{"compound": "indium monophosphide", "system": "-2.25% strain along the [110] axis, no transverse cell relaxation", "method": "Vashishta (force field)", "strain energy Es [meV atom⁻¹]": 4.819, "uniaxial stress (tension positive) [GPa]": -2.759}
{"compound": "wurtzite AlN", "space_group": "P63mc", "system": "-3% biaxial strain in the (11-20) plane", "method": "rSCAN", "strain energy Es [meV atom⁻¹]": 24.87, "⟨σ∥⟩ (tension positive) [GPa]": -12.60}
{"compound": "Ba3HfTi2O9", "space_group": "P-3m1", "method": "DFT (r2SCAN)", "ΔHf [eV per atom]": -3.5}
{"compound": "CaCuSnO4", "space_group": "I4mm", "method": "DFT (PBE)", "volume per atom [A^3/atom]": 12}
{"compound": "Ba5MoMn4O15", "space_group": "Cmmm", "method": "DFT (r2SCAN)", "largest local spin magnetic moment μ_spin [μ_B]": 3.560}
{"compound": "iron monoantimonide", "space_group": "Cmcm", "method": "DFT (PBEsol)", "a-axis lattice constant [angstrom]": 3.966, "b [angstrom]": 6.813, "lattice constant c [angstrom]": 4.978, "D_calc [g/cm3]": 8.770, "mean nearest-neighbour distance [angstrom]": 2.543, "observed": "FeSb (hexagonal, P63/mmc): density 8.05 g/cm³ (X-ray diffraction)"}
{"compound": "Ta2TiCN2", "space_group": "Pm", "method": "MACE-MPA-0 (machine-learned potential)", "bulk modulus B [GPa]": 244}
{"compound": "LiIn", "space_group": "R-3m", "method": "rSCAN", "remark": "doubtful", "mean magnitude of the group velocity on the Fermi surface [10⁵ m/s]": 8.886}
{"compound": "ReSSe", "system": "sheet, in the unit cell of WSSe", "method": "DFT (PBEsol)", "density of states within about 0.2 eV of the Fermi energy [states/eV per atom]": 1.104}
{"compound": "ScInGaN3", "space_group": "P3m1", "method": "DFT (LDA)", "ΔHf [eV per atom]": -1.1}
{"compound": "CuScAsCl", "space_group": "R3m", "method": "r2SCAN+D3(BJ)-ATM", "total magnetic moment per atom [μB/atom]": 0.2}
{"compound": "ordered Hf1.5Ti1.5N2", "space_group": "R32", "system": "pressure: 16 GPa", "method": "DFT (LDA)", "density of states within about 0.2 eV of the Fermi energy [states/eV per atom]": 0.393}
{"compound": "BiSbSTe2", "space_group": "R3m", "system": "(0001) plane strained biaxially by +2%", "method": "PBE+D3(BJ)", "volume per atom [A^3/atom]": 30}
{"compound": "titanium orthosilicate", "space_group": "P21", "method": "DFT (PBEsol)", "remark": "doubtful: it relaxed to a cell whose proportions differ from the given one's by over 8%", "ΔHf [eV per atom]": -2.9}
{"compound": "Cu2GaAlO4", "space_group": "C2/m", "system": "-1.5% biaxial strain in the (001) plane", "method": "DFT (PBE)", "remark": "doubtful", "⟨σ∥⟩ (tension positive) [GPa]": -5.636}
{"compound": "tetragonal SrZrO3", "space_group": "I4/mcm", "method": "MACE-MPA-0 (machine-learned potential)", "energy difference ΔE with respect to the Pnma phase [meV atom⁻¹]": 12.35}